Calculated properties

According to r2SCAN+rVV10, HgTeI (C2/m) has a bulk elastic modulus of 20 GPa.

At the r2SCAN level, Ag2In2GeSe6 (Cc) shows a magnetization M of 0.0 μ_B/atom.

According to r2SCAN, a neutral O vacancy in Ba3SrRu2O9 (C2/c) (O-rich) has a ΔEf of 3.4 eV.

At the r2SCAN+rVV10 level, the (103) surface of In4BiTe2 (I41/amd) shows a surface energy of 0.4 J/m^2.